Within r2SCAN+rVV10, the (10-10) surface of HgZnO2 in P63/mmc is found to have a semilocal ionisation energy of 5.91 eV and a semilocal electron affinity of 4.87 eV.

a (001)-oriented TaAg2LiS4 surface in I-42m, no. 121 was studied in r2SCAN+rVV10, where its semilocal ionisation energy equals 6.26 eV and its semilocal electron affinity equals 4.19 eV.

The (001) surface of NbSe2Br2 in C2/m was studied in r2SCAN+rVV10, where its semilocal ionisation energy equals 5.35 eV and its semilocal electron affinity equals 4.29 eV.

a (001)-oriented YOBr surface in P4/nmm, no. 129 was studied in r2SCAN+rVV10, where its semilocal ionisation energy equals 7.38 eV and its semilocal electron affinity equals 2.48 eV.

a (10-14)-oriented PbMgB2O6 surface in R-3, no. 148 was studied in r2SCAN+rVV10, where its semilocal ionisation energy equals 7.97 eV and its semilocal electron affinity equals 5.39 eV.

Within r2SCAN+rVV10, the (112) surface of Mg2GeSe4 in I-4 is found to have a semilocal ionisation energy of 6.48 eV and a semilocal electron affinity of 4.27 eV.

a (0001)-oriented ThCuNSe surface in R-3m, no. 166 was studied in r2SCAN+rVV10, where its semilocal ionisation energy equals 4.99 eV and its semilocal electron affinity equals 3.95 eV.

a (001)-oriented TaS2I2 surface in P-1, no. 2 was studied in r2SCAN+rVV10, where its semilocal ionisation energy equals 5.24 eV and its semilocal electron affinity equals 3.75 eV.

a (11-20)-oriented AlGaLa2O6 surface in R-3, no. 148 (against: InP) was studied in DFT (r2SCAN), where its semilocal ionisation energy equals 6.75 eV and its semilocal electron affinity equals 2.02 eV.

a (110)-oriented AlGe14VO32 surface in Cmmm, no. 65 was studied in r2SCAN+rVV10, where its semilocal ionisation energy equals 8.39 eV and its semilocal electron affinity equals 7.17 eV.

The (001) surface of CuAlGeSe4 in I-4 (against: TiO2) was studied in r2SCAN+rVV10, where its semilocal ionisation energy equals 5.12 eV and its semilocal electron affinity equals 4.31 eV.

a (011)-oriented InSbO4 surface in P2_12_12, no. 18 was studied in r2SCAN+rVV10, where its semilocal ionisation energy equals 7.92 eV and its semilocal electron affinity equals 6.52 eV.

Within r2SCAN+rVV10, a (010)-oriented GaInS3 surface in Cmc2_1, no. 36 is found to have a semilocal ionisation energy of 6.96 eV and a semilocal electron affinity of 4.71 eV.

a (010)-oriented HgSO4 surface in Pmn2_1, no. 31 was studied in r2SCAN+rVV10, where its semilocal ionisation energy equals 7.42 eV and its semilocal electron affinity equals 5.33 eV.

a (110)-oriented chalcopyrite CuBSe2 surface in I-42d, no. 122 was studied in r2SCAN+rVV10, where its semilocal ionisation energy equals 4.90 eV and its semilocal electron affinity equals 3.25 eV.

a (100)-oriented ordered Ge0.1Si0.9C surface in Cm, no. 8 was studied in DFT (r2SCAN), where its semilocal ionisation energy equals 5.62 eV and its semilocal electron affinity equals 3.01 eV.